{"formula": "As2Te2S", "sg": "R-3m", "case": "scheme: MBD, parts: layers", "xc": "HSE06 without dispersion (on r2SCAN+D4's structures)", "HSE06 exfoliation energy without dispersion correction [meV/Å²]": 0.9}